Task: estimate the AM05 result for a Bi-on-Te substitution (4-fold site) in BaMgTe2O7 (Ama2) (1/12 substitution).
Answer: total spin magnetic moment of the cell 0.999 μB and max. atomic spin moment ms 0.157 μB

Q: What does r2SCAN give for a Si-on-Ga substitution (site 2 of 3) in Ba2Au3Ga4Ge (C222) (1/12 substitution)?
A: The substitution energy is 0.35 eV.